formula  symmetry  system  method  remark  result
TaSe2  P63/mmc  sheet, 2 layers  optB88-vdW  -  cleavage energy Ecl 0.4 J/m^2
In3PSb2  I-4m2  (100) surface, 4.5 Å film  DFT-PBE  -  mean nearest-neighbour (NN) spacing 2.682 Å; film thickness (nucleus to nucleus) 3.980 Å; shortest interatomic contact 2.505 Å
Ba4Se3S5  P1  -  DFT-PBE  doubtful: it includes the strain energy of another functional's geometry  ΔE_mix vs. C2/c BaSe2 and C2/c BaS2 14.36 meV/atom
Cl3 K2 Na1  P-3m1, #164  -  DFT (LDA)  -  calculated widest band gap in the vicinity of the Fermi level 4.729 eV; calculated E_gap (HOMO-LUMO) 4.729 eV
InP (indium(III) phosphide)  -  (110)-oriented slab, roughly 12 Å in thickness, outermost P sites occupied by Sb  DFT-PBE  -  IP 4.2 eV
Tl2O (thallous oxide)  -  fluorine-on-oxygen substitution in a sheet, 1-in-12 replacement  DFT (LDA)  doubtful  total spin moment per cell 0.002 μB; highest spin magnetic moment among all atomic sites 0.000 μB
Al1 As1 Ga1 P1 (010) surface  Cm, #8  thickness t = 17.7 Å  r²SCAN+D4  -  calculated Eg (direct) 1.861 eV
HfO2  P42/nmc  (100) surface, 5.3 Å film  DFT-PBE  doubtful: it includes the strain energy of another functional's geometry  E_surf 1.7 J/m^2
HfZr3Nb2N6  P-6m2  -  DFT-r2SCAN  -  D(E) averaged from about 0.4 eV below to about 0.4 eV above EF 0.338 states/eV per atom
Ge1 Si3  R3m, #160  carbon-on-germanium substitution (site 2 of 4), 1-in-12 replacement  DFT-PBE  -  calculated widest band gap in the vicinity of the Fermi level 0.440 eV; calculated E_gap (HOMO-LUMO) 0.440 eV
Ni2 Th1  Fd-3m, #227  neutral boron interstitial defect, simulation box of 24 atoms  DFT-r2SCAN  -  largest displacement magnitude among host-lattice atoms 0.388 Å
Ag1 Al1 O1 Se1  R3m, #160  -  PBE+D3(BJ)  -  volume 17 Å3/atom